First-principles data

DFT (r2SCAN) gives a Zn atom (bonded to 5 O; 2.98 Å from the defect) at an O vacancy (charge +2; the missing O was bonded to 2 In, 1 Ga and 1 Zn; nearest metals In at 2.4 Å, In at 2.5 Å, Ga at 2.6 Å, Zn at 2.9 Å and Zn at 3.0 Å) in amorphous In-Ga-Zn-O (In:Ga:Zn = 3:2:1) (remark: such values missed their lab check; a learned potential made the glass) a ⁶⁷Zn quadrupolar coupling constant C_Q of 30.2 MHz and an EFG asymmetry parameter η of 0.42.